First-principles data

## C dangling bond (backed by three Si) with added OH near the interface of Al2O3 on 4H-SiC(0001), depth 1.1 Å in the 4H-SiC, Al₂O₃ on C-face (0001̄), interface 2
r2SCAN meta-GGA results
remark: one site in one model; the site was built around H, so may be tight; a lower structure may be missing; the passivant also bonds to other atoms; its depth differs with its charge; not checked against measurements
OH-radical binding energy (bound if >0), q = 0 before and after binding: 2.62 eV
binding energy (positive if bound) relative to a free OH radical (Fermi level at the VBM of 4H-SiC): 2.62 eV
binding energy (positive if bound) relative to a free OH radical (Fermi level at mid-gap of 4H-SiC): 2.25 eV
binding energy (positive if bound) relative to a free OH radical (Fermi level at the CBM of 4H-SiC): 0.95 eV

## Si dangling bond (backed by three Si) with added OH near the HfSiO₄/Si(001) interface, top interface HfSiO₄/Si(001), no. 1, 0.7 Å on the Si side
HSE06 hybrid DFT results
remark: one site in one model; the site was built around H, so may be tight; a lower structure may be missing; its depth differs with its charge; not checked against measurements
OH-radical binding energy (bound if >0), q = 0 before and after binding: 4.49 eV
ΔEb (positive if bound) relative to a free OH radical for EF = E_VBM(Si): 4.38 eV
energy to remove the bound OH as a free radical, with EF at mid-gap of Si: 4.49 eV
binding energy (positive if bound) relative to a free OH radical, Fermi level at the CBM of Si: 4.29 eV

## N vacancy with added OH near the interface of Si3N4 on the polar faces of GaN, 1.4 Å deep in GaN, interface 1, Ga-face (0001) GaN/Si₃N₄
HISS results
remark: one site in one model; the passivant doesn't stay bonded at the defect; not checked against measurements
OH-radical binding energy (bound if >0), q = 0 before and after binding: 5.68 eV